First-principles data

According to TASK, N on O's site near the interface of amorphous Al2O3 on amorphous In3GaZn2O8 (6.9 Å into the amorphous In3GaZn2O8 from interface 1, at a site bonded to 1 Ga + 1 In + 2 Zn) (remark: one site in one model; a metastable level in HSE06; the glass itself may hold the carrier; includes a wider rearrangement of the stack; not converged with the cell's size; its depth differs with its charge; the same calculation in HSE06 missed its lab check) has a thermodynamic charge-state transition energy (+5/+4) measured from the valence band top of amorphous In3GaZn2O8 of 0.83 eV and a thermodynamic charge-state transition energy (+4/+3) measured from the valence band top of amorphous In3GaZn2O8 of 0.12 eV.
According to HSE06, Ti-on-In substitutional defect near the amorphous HfO2/amorphous In3GaZn2O8 heterointerface (z = 0.9 Å into a-In3GaZn2O8 (z = 0 at interface 2), bonding neighbors: 6 O) (remark: one site in one model; one charge is only metastable; the glass itself may hold the carrier) has a thermodynamic charge-state transition energy (+1/0) measured from the valence band top of amorphous In3GaZn2O8 of 3.16 eV, an E_C − E_t (+1/0, a-In3GaZn2O8) of -0.89 eV, a thermodynamic charge-state transition energy (+1/0) measured from the valence band top of amorphous HfO2 of 3.15 eV and an E_C − E_t (+1/0, a-HfO2) of 2.40 eV.